Computed values

| compound | space group | method | L* | a* | CIELAB b* | C* |
|---|---|---|---|---|---|---|
| BaPtSn2Si | I4mm | DFT-r2SCAN | 78 | -1 | -2 | 2 |
| Zr₂IrCu | Fm3̄m, cubic | DFT-r2SCAN | 71 | 7 | 15 | 17 |
| Sr₃GaAlSi₂ | Imm2, orthorhombic | DFT-r2SCAN | 71 | -2 | 0.00 | 2 |
| hexagonal Laves phase TaV₂ | - | DFT-r2SCAN | 84 | -2 | 0.00 | 2 |
| SrCa₂RhIn | P4/mmm, tetragonal | DFT-r2SCAN | 72 | -4 | 8 | 9 |
| Nb₃W₂Mo₂ | R3̄m, rhombohedral | DFT-r2SCAN | 81 | 2 | 0.00 | 2 |
| Ca₂InSbN | P4/mmm, tetragonal | DFT-r2SCAN | 75 | -2 | -8 | 8 |
| Sr₃Pt₂Ga₄ | C2/m, monoclinic | DFT-r2SCAN | 81 | 1 | 7 | 8 |
| La₂Au₄Zn₅ | Fmmm, orthorhombic | DFT-r2SCAN | 79 | -1 | 4 | 4 |
| Sc₃ZnC | Imma, orthorhombic | DFT-r2SCAN | 74 | -4 | -3 | 6 |
| Er₂CuGe₆ | Amm2, orthorhombic | DFT-r2SCAN | 83 | 0.00 | 2 | 2 |
| Pd9CuIn2 | P4/mmm | DFT-r2SCAN | 83 | 0.00 | 5 | 5 |